PET-OMAD-S (machine-learned potential) gives Mo2RuNi in P4/mmm an elastic constant C44 of 149.9 GPa, a VRH Poisson's ratio of 0.297, a polycrystalline longitudinal sound velocity of 6.183 km s⁻¹, a S-wave velocity of the polycrystalline material of 3.320 km s⁻¹ and a Debye temperature from elastic constants of 463.0 K.
SevenNet-l3i5 (machine-learned potential) gives Au4Ag3 in I4/mmm an elastic constant C44 of 17.53 GPa, a VRH Poisson's ratio of 0.431, a polycrystalline longitudinal sound velocity of 3.097 km s⁻¹, a S-wave velocity of the polycrystalline material of 1.078 km s⁻¹ and a Debye temperature from elastic constants of 138.9 K.
SevenNet-0 (machine-learned potential) predicts that Ba2TaO4 in I4/mmm has an elastic constant C44 of 31.34 GPa, a VRH Poisson's ratio of 0.293, a polycrystalline longitudinal sound velocity of 4.219 km s⁻¹, a S-wave velocity of the polycrystalline material of 2.282 km s⁻¹ and a Debye temperature from elastic constants of 296.5 K.
PET-OMat-S (machine-learned potential) gives MgAuPd2 in P4/mmm an elastic constant C44 of 65.30 GPa, a VRH Poisson's ratio of 0.356, a polycrystalline longitudinal sound velocity of 3.936 km s⁻¹, a S-wave velocity of the polycrystalline material of 1.860 km s⁻¹ and a Debye temperature from elastic constants of 246.0 K.
PET-OMat-S+D3(BJ) (machine-learned potential) gives CaNa₂S₂ in P-3m1, trigonal an elastic constant C44 of 30.20 GPa, a VRH Poisson's ratio of 0.253, a polycrystalline longitudinal sound velocity of 5.810 km s⁻¹, a S-wave velocity of the polycrystalline material of 3.342 km s⁻¹ and a Debye temperature from elastic constants of 394.6 K.
MACE-MPA-0 (machine-learned potential) gives Zn₂SnSiN₄ in I-4, tetragonal an elastic constant C44 of 117.8 GPa, a VRH Poisson's ratio of 0.273, a polycrystalline longitudinal sound velocity of 6.705 km s⁻¹, a S-wave velocity of the polycrystalline material of 3.746 km s⁻¹ and a Debye temperature from elastic constants of 538.7 K.
PET-OMat-S (machine-learned potential) gives SrCaS₂ in R-3m, rhombohedral an elastic constant C44 of 41.39 GPa, a VRH Poisson's ratio of 0.225, a polycrystalline longitudinal sound velocity of 5.648 km s⁻¹, a S-wave velocity of the polycrystalline material of 3.366 km s⁻¹ and a Debye temperature from elastic constants of 376.6 K.
SevenNet-0 (machine-learned potential) predicts that GaMoO₄F in P4/nmm, tetragonal has an elastic constant C44 of 27.57 GPa, a VRH Poisson's ratio of 0.294, a polycrystalline longitudinal sound velocity of 4.505 km s⁻¹, a S-wave velocity of the polycrystalline material of 2.433 km s⁻¹ and a Debye temperature from elastic constants of 336.3 K.
PET-MAD-S 1.6 (machine-learned potential) gives CaMgSe₂ in R-3m, rhombohedral an elastic constant C44 of 40.62 GPa, a VRH Poisson's ratio of 0.233, a polycrystalline longitudinal sound velocity of 5.210 km s⁻¹, a S-wave velocity of the polycrystalline material of 3.074 km s⁻¹ and a Debye temperature from elastic constants of 355.3 K.
MACE-MPA-0 (machine-learned potential) predicts that YPdGe₂ in R-3m, rhombohedral has an elastic constant C44 of 51.99 GPa, a VRH Poisson's ratio of 0.368, a polycrystalline longitudinal sound velocity of 4.483 km s⁻¹, a S-wave velocity of the polycrystalline material of 2.050 km s⁻¹ and a Debye temperature from elastic constants of 256.0 K.
PET-OMat-S (machine-learned potential) gives PbGe₃ in P-4m2, tetragonal an elastic constant C44 of 31.46 GPa, a VRH Poisson's ratio of 0.284, a polycrystalline longitudinal sound velocity of 3.538 km s⁻¹, a S-wave velocity of the polycrystalline material of 1.943 km s⁻¹ and a Debye temperature from elastic constants of 211.0 K.
PET-OMAD-S (machine-learned potential) gives Sc₂Zn in I4/mmm, tetragonal an elastic constant C44 of 56.80 GPa, a VRH Poisson's ratio of 0.267, a polycrystalline longitudinal sound velocity of 5.113 km s⁻¹, a S-wave velocity of the polycrystalline material of 2.882 km s⁻¹ and a Debye temperature from elastic constants of 351.1 K.